{"compound": "Bi(TeO3)I", "space_group": "P21/c", "method": "r2SCAN+rVV10", "E_form [eV atom⁻¹]": -1.11}
{"compound": "Ba3TiO5", "space_group": "I4/mcm", "method": "r2SCAN0", "E_form [eV atom⁻¹]": -3.20}
{"compound": "FeNi6", "space_group": "R-3", "method": "r2SCAN", "E_form [eV atom⁻¹]": -0.05}
{"compound": "rhombohedral SbAs3Te6", "space_group": "R3m", "method": "r2SCAN+rVV10", "E_form [eV atom⁻¹]": -0.02}